DFT results

formula  symmetry  case  functional  remark  defect formation energy [eV]
cubic SrTiO3  Pm-3m  neutral Ti-on-Sr antisite defect (Ti_Sr), 40-atom supercell, elemental reference states  GGA-PBEsol  doubtful: the cell's symmetry or starting geometry may have kept it from a lower structure  5.03
W2MoVSe8  Pmm2  neutral Se vacancy (site 4 of 4), 24-atom cell, from the pure elements  PET-OMat-S (machine-learned potential)  doubtful: it includes the strain energy of another functional's geometry  2.39
La2 N6 P2 Sr1  P-1  neutral vacant La site (Va_La), 33-atom supercell, elemental reference states  SG4  doubtful: it includes the strain energy of another functional's geometry  6.58
Ir1 Rh1 Sr6  Amm2  neutral vacant Sr site (Va_Sr) (site 2 of 4), 24-atom supercell, elemental reference states  PET-OMat-S (machine-learned potential)  -  1.88
Mg3Sc4Rh  P4/mmm  neutral Sc vacancy (13-fold site), 32-atom cell, from the pure elements  GGA-PBEsol  -  2.09
Al1 Pt7  Fm-3m  neutral vacant Pt site (Va_Pt) (next to 12 Pt), 32-atom supercell, Al-rich conditions  r²SCAN  -  0.72
C3 Mo1 Si2  P63mc  neutral vacant C site (Va_C) (next to 4 Si), 48-atom supercell, elemental reference states  r²SCAN  -  2.45
EuGa4  I4/mmm  neutral Ga interstitial, 25-atom cell, Ga-rich  r²SCAN  -  3.20
Ag1 In1 Mg14  P4/mmm  neutral vacant Mg site (Va_Mg) (site 3 of 5), 32-atom supercell, elemental reference states  r²SCAN+rVV10  doubtful: it includes the strain energy of another functional's geometry  0.78
C3 Si11  Cm  neutral H interstitial (H_i), 42-atom supercell, C-rich conditions  r²SCAN  -  0.24
In1 La4 Zn2  R-3m  neutral O interstitial (O_i), 28-atom supercell, elemental reference states  HSE  doubtful: it includes the strain energy of another functional's geometry  -4.82
Sn1 Ti1 V2  P42/mmc  neutral vanadium-on-Ti antisite defect, 32-atom supercell, elemental reference states  r²SCAN+D3(BJ)+SOC  -  0.05
Ba1 In6 Zn1  P4/mmm  neutral interstitial Ba (Ba_i), 32-atom supercell, elemental reference states  HSE  doubtful: it includes the strain energy of another functional's geometry  1.53
In2 Mg1 Pd1 Pt2 Zr3  Cm  neutral In-on-Zr antisite defect (In_Zr) (13-fold site), 27-atom supercell, elemental reference states  HSE  doubtful: it includes the strain energy of another functional's geometry  1.32
Ni6 Ru1 Zn1  P4/mmm  neutral H interstitial (H_i), 32-atom supercell, elemental reference states  GGA-PBEsol  doubtful: the cells may be in different spin or electronic states, so their differences needn't come from the stated change  -0.23
Bi1 Ga1 Ni5  P4/mmm  neutral Ni-on-Ga antisite defect (Ni_Ga), 28-atom supercell, elemental reference states  PET-OMat-S (machine-learned potential)  -  1.36
Ge1 O8 Zr3  I-42m  neutral Li interstitial (Li_i), 24-atom supercell, elemental reference states  MACE-MPA-0 (machine-learned potential)  -  -0.37
Ir4 Rh1  R-3m  neutral O interstitial (O_i), 35-atom supercell, Rh-rich conditions  SOGGA  doubtful: it includes the strain energy of another functional's geometry  1.37
Ag2 In3 La3 Rh1  P31m  neutral vacant Ag site (Va_Ag), 27-atom supercell, elemental reference states  SevenNet-0 (machine-learned potential)  -  0.70
ordered Na0.5Li0.5BaH3  P4/mmm  neutral Ba-on-Li antisite defect (Ba_Li), 40-atom supercell, elemental reference states  LAK  doubtful: it includes the strain energy of another functional's geometry  3.85
La4AsTe7  P-4m2  neutral Te vacancy (site 3 of 5), 24-atom cell, from the pure elements  r²SCAN  doubtful  0.12
Al4 Ga3 P7  R3  neutral vacant P site (Va_P) (next to 2 Al and 2 Ga), 28-atom supercell, elemental reference states  r²SCAN  -  4.34
CaYPd5Si2  P4/mmm  neutral Si vacancy, 36-atom cell, from the pure elements  r²SCAN  -  2.28
Mn8 Si1  I4/mmm  neutral Si-on-Mn antisite defect (Si_Mn) (next to 11 Mn and 1 Si), 27-atom supercell, Mn-rich conditions  MACE-MPA-0 (machine-learned potential)  -  0.54